Computed values

optB88-vdW//rev-vdW-DF2 run on the reaction CH3OH* → CH3* + OH* on Rh(111) precovered with 1.9 (Cp) per nm², 1.57 nm² cell (remark: the same calculation in rev-vdW-DF2 missed its lab check on clean surfaces' barriers; a lower path, on which other bonds change too, may exist) finished: E_TS − E_IS, with the adsorbed reactant as initial state = 1.99 eV, E_a,rev (from separately adsorbed products) = 2.19 eV, transition-state energy relative to the gas-phase reactant = 1.37 eV
RPBE//rev-vdW-DF2 run on the reaction CCHCHC* → CHCHC* + C* on Ru(0001) precovered with 9.8 O per nm², 1.02 nm² cell (remark: the barrier may be too high, as the path starts above the reactants' lowest state) finished: E_TS − E_IS, with the adsorbed reactant as initial state = 2.59 eV, E_a,rev (from separately adsorbed products) = 0.99 eV, difference in gas-referenced transition-state energy between the covered and clean surfaces (covered − clean) = 2.78 eV
rev-vdW-DF2 run on AlI3(ads) → AlI2(ads) + I(ads) over Cp-precovered (3.7 per nm²) Al/Ni-terminated NiAl(110), surface cell area 1.64 nm² (remark: this method missed its lab check on clean surfaces' barriers; an adsorbed state may be short-lived; it may split as it lands; the barrier may be too high, as the path starts above the reactants' lowest state; the saddle has no imaginary mode on a rigid slab) finished: E_TS − E_IS, with the adsorbed reactant as initial state = 1.57 eV
r²SCAN+rVV10//rev-vdW-DF2 run on Ru(CO)4* → Ru(CO)3* + CO* on Al/RuAl(100) (Al-terminated substrate, 14.9 added Al/nm²), surface cell area 1.07 nm² (remark: the same calculation in rev-vdW-DF2 missed its lab check on clean surfaces' barriers; the layer is metastable) finished: E_TS − E_IS, with the adsorbed reactant as initial state = 0.04 eV, transition-state energy relative to the gas-phase reactant = -3.79 eV
optB88-vdW//rev-vdW-DF2 run on reaction MoH2Cp2* → MoH2(Cp)* + (Cp)* on Mo(321) (remark: the same calculation in rev-vdW-DF2 missed its lab check; an adsorbate's ring lies on the surface, and has nearly left its metal; the saddle has no imaginary mode on a rigid slab; it probably has a faster way to split; the top lies below the separated reactants or products) finished: E_TS − E_IS, with the adsorbed reactant as initial state = -0.02 eV
rev-vdW-DF2 run on the reaction CH3F* → CH3* + F* on Ir(100) (remark: this method missed its lab check) finished: E_TS − E_IS, with the adsorbed reactant as initial state = 1.44 eV, transition-state energy relative to the gas-phase reactant = 1.21 eV
r²SCAN+rVV10//rev-vdW-DF2 run on SiH3SiH2SiH2* → SiH3SiH2* + SiH2* on Co/Si-terminated CoSi2(110) (remark: the same calculation in rev-vdW-DF2 missed its lab check; a bond is so stretched that an adsorbate may be little more than its pieces; the barrier may be far too high, as the path may not begin at the reactant's lowest pose) finished: E_TS − E_IS, with the adsorbed reactant as initial state = 0.90 eV